DFT results

| Compound | Symmetry | Case | Theory | Remark | Spin polarisation in the vicinity of the Fermi level [%] |
|---|---|---|---|---|---|
| Fe4CoPt2Ni | P4mm, #99 | (110) surface, 9.4 Å film | r²SCAN | doubtful | -56.68 |